Computed values

According to G0W0 from r²SCAN + r²SCAN relaxation energies, Re on Pb's site in PbZrO3 (Pbam) (on the 4h site with 8 O neighbours at a mean 2.73 Å) (remark: spin-orbit coupling matters here, and is left out; less sure for a partly filled d or f shell; an unsure finite-size correction; the host's gap is unsure; not converged with the cell's size; not checked against measurements) has a (5+/4+) transition level above the valence band of 1.30 eV.